Calculated properties

At the r²SCAN level, Be25As2Te27 in Imm2 (closely spaced dopants) shows a shortest As–As distance of 2.635 Å.
At the HSE06 level, Sr2Ba2Ge2AsSe7 in P1 (middle pair) shows a shortest As–As distance of 4.313 Å.